First-principles data

HSE06 gives Re on Al's site in Al7BN8 (space group Cm) (an ordered alloy, on the 4b site with 4 N neighbours at a mean 1.90 Å) a shortest Re–N separation, defect charge +4 of 1.76 angstrom, a displacement of Re from the lattice site in charge state +4 of 0.13 angstrom, a shortest Re–N separation, defect charge +3 of 1.80 angstrom, a displacement of Re from the lattice site in charge state +3 of 0.14 angstrom, a shortest Re–N separation, defect charge +2 of 1.83 angstrom and a displacement of Re from the lattice site in charge state +2 of 0.21 angstrom.
r2SCAN predicts that a Re-for-Al substitution in YAl3N4 (space group Cm) (chemically ordered alloy, 2a site, 4 N neighbors, mean bond length 1.96 Å) has a shortest Re–N separation, defect charge +1 of 1.95 angstrom, a displacement of Re from the lattice site in charge state +1 of 0.21 angstrom, a shortest Re–N separation, defect charge 0 of 1.95 angstrom, a displacement of Re from the lattice site in charge state 0 of 0.53 angstrom, a shortest Re–N separation, defect charge -1 of 1.96 angstrom and a displacement of Re from the lattice site in charge state -1 of 0.64 angstrom.